At the optB88-vdW level, a two-dimensional crystal of Nb2PdS6 (C2/m) (2 layers) shows a cleaving energy of 0.47 J/m^2.

At the HSE06+D3 level, a two-dimensional crystal of InSe3 (P1) (1 layer) shows a cleaving energy of 0.21 J/m^2.